Simulation summary

We ran hybrid DFT (HSE06) on a Tc atom occupying a Re lattice site in double perovskite Ba₂CoReO₆ (substitution level 1/4) (remark: not the ground state) and found that its calculated largest gap near EF is 0.657 eV, its calculated ε(lowest unoccupied) − ε(highest occupied) is 0.657 eV, its net spin magnetisation per cell is 8 μB and its highest spin magnetic moment among all atomic sites is 2.700 μB.
When Tl₂Sn₂S₃ in #15 is calculated with HISS+SOC, the calculated largest gap near EF is 1.311 eV and the calculated ε(lowest unoccupied) − ε(highest occupied) is 1.311 eV.
We ran DFT (r2SCAN) on CsK2Au3Sb2 in R-3m and found that its calculated largest gap near EF is 1.214 eV and its calculated ε(lowest unoccupied) − ε(highest occupied) is 1.214 eV.
When S substituting for Cl in a sheet of CaZnAsCl (1 in 8) is calculated with DFT (r2SCAN) (remark: doubtful: the moment doesn't fit the electron count, so bands are partly filled on this k-mesh), the calculated largest gap near EF is 1.242 eV and the calculated ε(lowest unoccupied) − ε(highest occupied) is 0.000 eV.